1. BaZnPb2 (space group I4/mmm): MACE-MPA-0 (machine-learned potential) (remark: without LO-TO splitting) maximum zone-center phonon frequency (no LO-TO splitting) 114 cm^-1
2. AgRuNi2C (space group P4/mmm): MACE-MPA-0 (machine-learned potential) (remark: without LO-TO splitting) maximum zone-center phonon frequency (no LO-TO splitting) 527 cm^-1